Computed values

Calculations on wurtzite AlN with 4.17% Sr and 4.17% Ge on the cation sublattice (zero pressure, one Al44Sr2Ge2N48 SQS) with LDA (remark: the same calculation in r2SCAN+rVV10 missed its lab check) yield a kt² of 7.4 %. Calculations on cation-deficient wurtzite Zn0.67Mg0.33O with 6.25% of cation sites vacant to compensate Y on 12.5% of cation sites (zero pressure, one Zn23Mg16Y6O48 SQS) with r2SCAN (remark: not checked against measurements) yield a kt² of 14.5 %. With r2SCAN+rVV10, we obtain for wurtzite AlN with 8.33% Ca and 4.17% V on the cation sublattice (zero pressure, one Al42Ca4V2N48 SQS) (remark: this method missed its lab check) a kt² of 8.0 %. Calculations on wurtzite-structure Al0.75Sc0.25N with 4.17% of its cation sites occupied by La (zero pressure, one Al34Sc12La2N48 SQS) with r2SCAN+rVV10 (remark: this method missed its lab check) yield a kt² of 12.7 %. Calculations on wurtzite Al0.67Sc0.33N with 2.08% Zn and 2.08% Hf on the cation sublattice (zero pressure, one Al30Sc16HfZnN48 SQS) with LDA (remark: the same calculation in r2SCAN+rVV10 missed its lab check) yield a kt² of 28.0 %. With r2SCAN, we obtain for wurtzite AlN with 25% Mg and 12.5% Ta on the cation sublattice ((0001) film, in-plane biaxial strain -2%, a single quasi-random Al30Mg12Ta6N48 configuration) (remark: the same calculation in r2SCAN+rVV10 missed its lab check) a kt² of 6.9 %. Calculations on wurtzite-structure GaN with 50% of its cation sites occupied by Sc ((0001) film, in-plane biaxial strain -1%, a single quasi-random Ga24Sc24N48 configuration) with LDA (remark: not checked against measurements) yield a kt² of 22.6 %. With PBEsol, we obtain for wurtzite GaN with Zn on 16.7% of the cation sites and Hf on 16.7% of the cation sites (stress-free, one quasi-random Ga32Zn8Hf8N48 cell) (remark: not checked against measurements) a kt² of 7.1 %. With HSE06, we obtain for hexagonal wurtzite Al0.67Sc0.33N with a cation-site Mg fraction of 8.33% and an anion-site O fraction of 8.33% (zero pressure, one Al28Sc16Mg4N44O4 SQS) (remark: the same calculation in r2SCAN+rVV10 missed its lab check) a kt² of 27.9 %. Calculations on wurtzite AlN with 25% Zn and 25% Ti on the cation sublattice (zero pressure, one Al24Zn12Ti12N48 SQS) with r2SCAN (remark: the same calculation in r2SCAN+rVV10 missed its lab check) yield a kt² of 6.6 %. Calculations on cation-deficient wurtzite Zn0.67Mg0.33O with 4.17% of cation sites vacant to compensate Hf on 4.17% of cation sites (zero pressure, one Zn28Mg16Hf2O48 SQS) with r2SCAN+rVV10 (remark: not checked against measurements) yield a kt² of 23.7 %. Calculations on wurtzite Al0.67Sc0.33N with Si on 12.5% of the cation sites and compensating vacancies on 4.17% of the cation sites (stress-free, one quasi-random Al24Sc16Si6N48 cell) with PBEsol (remark: the same calculation in r2SCAN+rVV10 missed its lab check) yield a kt² of 17.9 %. Calculations on wurtzite-structure GaN with 16.7% of its cation sites occupied by La ((0001) film, in-plane biaxial strain 0%, a single quasi-random Ga40La8N48 configuration) with r2SCAN+rVV10 (remark: not checked against measurements) yield a kt² of 2.2 %. With r2SCAN, we obtain for wurtzite-structure BeO with 8.33% of its cation sites occupied by Zn (zero pressure, one Be44Zn4O48 SQS) (remark: not checked against measurements) a kt² of 0.4 %. Calculations on wurtzite GaN with Gd on 25% of the cation sites (stress-free, one quasi-random Ga36Gd12N48 cell) with r2SCAN+rVV10 (remark: not checked against measurements) yield a kt² of 6.1 %. Calculations on wurtzite AlN with 16.7% Be and 16.7% Ti on the cation sublattice (zero pressure, one Al32Be8Ti8N48 SQS) with PBEsol (remark: the same calculation in r2SCAN+rVV10 missed its lab check) yield a kt² of 16.5 %. Calculations on wurtzite-structure AlN with 41.7% of its cation sites occupied by Lu (zero pressure, one Al28Lu20N48 SQS) with LDA (remark: the same calculation in r2SCAN+rVV10 missed its lab check) yield a kt² of 22.3 %. With PBEsol, we obtain for wurtzite GaN with 4.17% Mg and 2.08% Nb on the cation sublattice (zero pressure, one Ga45Mg2NbN48 SQS) (remark: not checked against measurements) a kt² of 1.8 %. Calculations on wurtzite-structure AlN with 8.33% of its cation sites occupied by Y ((0001) film, in-plane biaxial strain 0%, a single quasi-random Al44Y4N48 configuration) with r2SCAN+rVV10 (remark: this method missed its lab check) yield a kt² of 8.9 %. With r2SCAN+rVV10, we obtain for wurtzite AlN with 16.7% Ca and 16.7% Ti on the cation sublattice ((0001) film, in-plane biaxial strain 0%, a single quasi-random Al32Ca8Ti8N48 configuration) (remark: this method missed its lab check) a kt² of 7.5 %. With LDA, we obtain for wurtzite-structure GaN with 33.3% of its cation sites occupied by Y ((0001) film, in-plane biaxial strain -1%, a single quasi-random Ga32Y16N48 configuration) (remark: not checked against measurements) a kt² of 9.1 %. Calculations on wurtzite-structure AlN with 25% of its cation sites occupied by Sc ((0001) film, in-plane biaxial strain +3%, a single quasi-random Al36Sc12N48 configuration) with r2SCAN (remark: the same calculation in r2SCAN+rVV10 missed its lab check) yield a kt² of 30.1 %. With r2SCAN+rVV10, we obtain for wurtzite-structure AlN with 8.33% of its cation sites occupied by B ((0001) film, in-plane biaxial strain -1%, a single quasi-random Al44B4N48 configuration) (remark: this method missed its lab check) a kt² of 3.6 %. With LDA, we obtain for wurtzite GaN with Gd on 8.33% of the cation sites ((0001) film at -1% biaxial strain, one quasi-random Ga44Gd4N48 cell) (remark: not checked against measurements) a kt² of 2.3 %. With r2SCAN+rVV10, we obtain for wurtzite Al0.67Sc0.33N with As on 2.08% of the anion sites (stress-free, one quasi-random Al32Sc16N47As cell) (remark: this method missed its lab check) a kt² of 18.3 %. With HSE06, we obtain for wurtzite AlN with 12.5% Be and 12.5% Si on the cation sublattice (zero pressure, one Al36Be6Si6N48 SQS) (remark: the same calculation in r2SCAN+rVV10 missed its lab check) a kt² of 4.8 %. Calculations on wurtzite ZnO with 25% Li and 25% In on the cation sublattice (zero pressure, one Zn24Li12In12O48 SQS) with r2SCAN+rVV10 (remark: not checked against measurements) yield a kt² of 24.5 %. Calculations on wurtzite AlN with Gd on 16.7% of the cation sites (stress-free, one quasi-random Al40Gd8N48 cell) with r2SCAN (remark: the same calculation in r2SCAN+rVV10 missed its lab check) yield a kt² of 7.1 %. Calculations on wurtzite GaN with 8.33% Mg and 8.33% Sn on the cation sublattice (zero pressure, one Ga40Mg4Sn4N48 SQS) with r2SCAN (remark: not checked against measurements) yield a kt² of 2.3 %. Calculations on wurtzite Al0.75Sc0.25N with 8.33% Mg and 8.33% Zr on the cation sublattice (zero pressure, one Al28Sc12Zr4Mg4N48 SQS) with PBEsol (remark: the same calculation in r2SCAN+rVV10 missed its lab check) yield a kt² of 29.3 %. With PBEsol, we obtain for wurtzite-structure Al0.67Sc0.33N with 8.33% of its cation sites occupied by Ga ((0001) film, in-plane biaxial strain +1%, a single quasi-random Al28Sc16Ga4N48 configuration) (remark: the same calculation in r2SCAN+rVV10 missed its lab check) a kt² of 29.3 %. With LDA, we obtain for wurtzite AlN with Sc on 8.33% of the cation sites ((0001) film at -1% biaxial strain, one quasi-random Al44Sc4N48 cell) (remark: the same calculation in r2SCAN+rVV10 missed its lab check) a kt² of 8.2 %.